Computed values

crystal	symmetry	theory	cohesive energy [eV/atom]
LiKSO₄	I-4	AFQMC	4.387
Li₂TlPO₄	I-42m	AFQMC	4.687